Calculated properties

[PBEsol] Ta2Nb5 (R-3m): bulk modulus = 189 GPa
[PBEsol] Cd₂Zn₅S₇ (R3m): bulk modulus = 72 GPa
[PBEsol] NaBiSn₂O₆ (R3): bulk modulus = 126 GPa
[PBEsol] W₂GeSi₃ (P4/mmm): bulk modulus = 222 GPa
[PBEsol] Sc₂PdAg (P4/mmm): bulk modulus = 105 GPa
[r2SCAN] MgMn3SeTe3 (C2): bulk modulus = 42 GPa
[PET-OMAD-S (machine-learned potential)] Ti₄N₃ (Cmmm): bulk modulus = 212 GPa
[PBEsol] MgHfAu2 (Fm-3m): bulk modulus = 137 GPa
[PBEsol] TiSi₃C₄ (P3m1): bulk modulus = 204 GPa
[PET-MAD-S 1.6 (machine-learned potential)] SnGe₇Pb₄ (P3m1): bulk modulus = 47 GPa
[r2SCAN] Sr₂Pd₃Ge (R-3m): bulk modulus = 84 GPa
[PBE0-1/3] InGeO3 (P-31m): bulk modulus = 125 GPa
[PBEsol] WRu2Ag (Ama2): bulk modulus = 277 GPa
[PET-OMat-S (machine-learned potential)] La₆BiPSe₄ (C2/m): bulk modulus = 62 GPa
[PBEsol] HfCuZn₂ (F-43m): bulk modulus = 131 GPa
[r2SCAN] TaAl (P6₃/mmc): bulk modulus = 167 GPa